Computed values

Within r2SCAN on HSE06 geometries, a B-on-N antisite defect in hexagonal BN (q = -1, S = 1/2, nearly C_3v, lattice parameters fixed at experimental values) is found to have a net spin on all the B atoms of 0.82 electrons and a net spin on all the N atoms of 0.18 electrons.